First-principles data

Crystal	Symmetry	Case	Method	Remark	Result
TiVPt14	Imm2, orthorhombic	-	GGA-PBEsol	-	DOS near E_F (about ±0.4 eV) 1.228 states/eV per atom; spin polarisation in the vicinity of the Fermi level 3.80 %; maximum local spin moment 0.325 μ_B
PtPdSi	Amm2, orthorhombic	under uniaxial strain of +3% in the [100] direction, other dimensions fixed	r2SCAN meta-GGA	-	DOS near E_F (about ±0.2 eV) 0.217 states/eV per atom; ΔE vs. the undeformed cell 8.157 meV/atom; axial stress under uniaxial loading (tensile positive) 5.949 GPa
LaScAl2O6	Imm2	-1.6% biaxial strain in the (001) plane	GGA-PBEsol	-	average volume per atom 10.0 Å^3/atom
W3Mo3Ni2	P4mm, tetragonal	-	r2SCAN meta-GGA	-	bulk modulus K 272 GPa
MgCdY6Si4	P4/mmm	-	GGA-PBEsol	-	average volume per atom 22.5 Å^3/atom
AgCuBi	I4/mmm, tetragonal	uniaxial strain ε = -1.2% along [100]	DFT-LDA	-	DOS near E_F (about ±0.2 eV) 0.413 states/eV per atom; ΔE vs. the undeformed cell 0.531 meV/atom; axial stress under uniaxial loading (tensile positive) -0.830 GPa
Ba4CaO5	I4/m	-	r2SCAN meta-GGA	-	D_calc 5.624 g/cc; avg. NN distance r_NN 2.571 Å; length of lattice vector a 8.537 Å; c 5.424 Å; mean distance d_avg of the 6 nearest atoms from the Ba site 2.749 Å
Ba3HfMn2O9	P3m1, trigonal	-	rSCAN	doubtful: it includes the strain energy of another functional's geometry	formation enthalpy -2.94 eV per atom
NbSn4S8Se2	P3m1	+3% shear strain between [11-20] and [0001]	rev-vdW-DF2	-	DOS near E_F (about ±0.4 eV) 0.181 states/eV per atom; ΔE vs. the undeformed cell 0.726 meV/atom; shearing stress 0.334 GPa
Y3Co2Sn4	P-6, hexagonal	-	rMS-RPBEl	-	computed band gap 0.00 eV
SrMgZn2Ga2	P-3m1, trigonal	-	r2SCAN meta-GGA	-	DOS near E_F (about ±0.2 eV) 0.342 states/eV per atom
Y2FeCo3	R-3m, rhombohedral	-	N12	-	DOS near E_F (about ±0.2 eV) 1.114 states/eV per atom; spin polarisation in the vicinity of the Fermi level -22.16 %; maximum local spin moment 2.025 μ_B
Mn3CoAl4	P4/mmm, tetragonal	-	MACE-MPA-0 (machine-learned potential)	-	minimum optical phonon frequency ω_min at the Γ point (imaginary modes negative) 108.9 cm^-1
SbSe2	Pa-3, cubic	-	revTPSS	-	DOS near E_F (about ±0.4 eV) 0.817 states/eV per atom
BaSrCrNbO6	F-43m, cubic	ferromagnetic	GAM	-	maximum local spin moment 2.907 μ_B
AsSe	P21/c, monoclinic	uniaxial strain ε = +2% along [010]	SCAN	-	electron effective mass 0.60 m₀